Computed values

Compound, Space group, System, Theory, Result
monoclinic HfO2, P21/c, "C on O's site next to Ta on Hf's site, charge -2, spin 1/2, on the O site with 4 Hf at a mean 2.20 Å, about C1 symmetry, nucleus: Hf with 7 O at 2.05 to 2.27 Å, 3.4 Å from the atom with the most spin", HSE06 hybrid DFT, integrated spin magnetization in the atom's Voronoi volume 0.009 electrons; N_d↑ − N_d↓ in the atom's PAW sphere 0.008 electrons
4H-SiC, P63mc, "Si–Mg complex (Si_C–Mg_Si), 4H polytype, charge -1, spin 1/2, on the quasi-cubic site of C and the quasi-cubic site of Si, about C3v symmetry, nucleus: Si with 3 Si at 2.17 Å and 1 Mg at 2.40 Å, part of the defect and with the most spin", r2SCAN on HSE06 geometries, integrated spin magnetization in the atom's Voronoi volume 0.439 electrons